olivine-type NaHoGeO₄, (010) facet, a half layer of Na termination above O
functional: DFT (r2SCAN)
remark: 4f levels left out
filled surface states above valence top: 0.55 eV
tensile surface stress averaged over directions: 0.3 N/m

Ba₂W₃O₁₀ in C2/m, monoclinic, (001) facet, a half layer of O termination above WO₂
functional: r²SCAN+U
filled surface states above valence top: 0.11 eV
tensile surface stress averaged over directions: 1.0 N/m

SrV₃O₇ in Pmmn, orthorhombic, (011) facet, 2 O termination above Sr
functional: r²SCAN+U
filled surface states above valence top: 0.33 eV
empty surface states below conduction bottom: 0.34 eV
tensile surface stress averaged over directions: 1.1 N/m

elpasolite-type (NH₄)₂NaInF₆, (110) facet, 2 F termination above 2 H
functional: DFT (r2SCAN)
filled surface states above valence top: 0.66 eV
tensile surface stress averaged over directions: -0.2 N/m

LiRhF₆ in R3̄, rhombohedral, (0001) facet, a half layer of Li termination above 3 F
functional: DFT (r2SCAN)
filled surface states above valence top: 0.14 eV
tensile surface stress averaged over directions: -0.4 N/m

SrCu₂O₃ in Cmmm, orthorhombic, (111) facet, O termination above Cu
functional: DFT (r2SCAN)
filled surface states above valence top: 0.11 eV
empty surface states below conduction bottom: 0.30 eV
tensile surface stress averaged over directions: 0.8 N/m

Sr₅Co₂N₄ in P4/ncc, tetragonal, (110) facet, a half layer of Sr termination above CoN₂
functional: DFT (r2SCAN)
filled surface states above valence top: 0.13 eV
tensile surface stress averaged over directions: 0.2 N/m

ZnCr₂O₄ (zinc chromite) in Fd3̄m, cubic, (110) facet, a half layer of O termination above a half layer of Cr, a half layer of O and ZnCrO₂
functional: r²SCAN+U
filled surface states above valence top: 0.54 eV
empty surface states below conduction bottom: 0.80 eV
tensile surface stress averaged over directions: -0.7 N/m